## Sr3Rh4Al12 (P6_3/mmc, No. 194)
r2SCAN results
electrons per atom (filled shells, Rh 4d): 8.5
band centre from the Fermi level (filled shells, Rh 4d): -2.99 eV
electrons per atom (filled shells, Al 3p): 2.2
band centre from the Fermi level (filled shells, Al 3p): -3.46 eV

## La5Al2Sn5 (C2/m)
r2SCAN results
electrons per atom (filled shells, Sn 5s): 1.3
band centre from the Fermi level (filled shells, Sn 5s): -7.36 eV
electrons per atom (filled shells, Sn 5p): 2.8
band centre from the Fermi level (filled shells, Sn 5p): -2.11 eV

## BaSrAuZn (Amm2, No. 38)
r2SCAN results
nearest neighbours (Au–Zn): 2.69 Å
nearest neighbours (Sr–Zn): 3.29 Å
nearest neighbours (Ba–Au): 3.44 Å

## Na2MgNiF6 (P2_1/c, No. 14)
r²SCAN+U results
mean Bader charge (Na): 0.91 e
mean Bader charge (Mg): 1.79 e
mean Bader charge (Ni): 1.49 e
mean Bader charge (F): -0.85 e

## Fe2GaO2(BO3) (Pbam)
HSE06 results
computed band gap: 2.25 eV

## BaSrGeSe4 (P2_1/m, No. 11)
r²SCAN+rVV10 results
shear modulus: 14.9 GPa
Young's modulus: 39.1 GPa
Poisson ratio: 0.31
density: 4.93 g/cm³
hydrostatic bulk modulus: 34.0 GPa
universal anisotropy index: 3.2

## K2NaIrO4 (I-4)
r2SCAN results
field gradient Vzz (Na): -0.34 ×10²¹ V/m²
field gradient's asymmetry (Na): 0.00
quadrupole coupling size (Na): 0.843 MHz
highest NQR line (Na): 0.421 MHz
field gradient Vzz (O): 2.75 ×10²¹ V/m²
field gradient's asymmetry (O): 0.54

## La2CoCuGe4 (Amm2, No. 38)
r2SCAN results
field gradient Vzz (Co): -1.00 ×10²¹ V/m²
field gradient's asymmetry (Co): 0.40
quadrupole coupling size (Co): 10.1 MHz
highest NQR line (Co): 2.14 MHz
field gradient Vzz (Cu): -0.50 ×10²¹ V/m²
field gradient's asymmetry (Cu): 0.47

## Mn8Si (Fmm2, No. 42)
r2SCAN results
energy of formation: -0.07 eV per atom

## Zr4SnSbN2 (P-6m2, No. 187), 121Sb Mössbauer resonance
r2SCAN results
isomer shift against InSb (Sb): 0.83 mm/s
quadrupole coupling (Sb): 5.26 mm/s
field gradient Vzz (Sb): -12.0 ×10²¹ V/m²
field gradient's asymmetry (Sb): 0.00

## ZrTiIn2 (P4/mmm)
r2SCAN results
mean Bader charge (Zr): 0.89 e
mean Bader charge (Ti): 0.83 e
mean Bader charge (In): -0.86 e

## LaTaO3(TeO3) (P-1)
r2SCAN results
r2SCAN gap without the coupling: 3.94 eV